{"formula": "clean W(110)", "case": "tricarbonyl(2,3-dimethylbutadiene)ruthenium adsorbed, 1.13 nm² cell", "xc": "r2SCAN+rVV10", "shortest adsorbate–surface C–W distance (C of the adsorbate, W of the surface) [Å]": 2.11, "shortest adsorbate–surface O–W distance (O of the adsorbate, W of the surface) [Å]": 2.12, "shortest adsorbate–surface Ru–W distance (Ru of the adsorbate, W of the surface) [Å]": 2.94, "relative lengthening of the molecule's most elongated C-O bond upon adsorption [%]": 20, "Q_Bader(adsorbate) [e]": -2.94}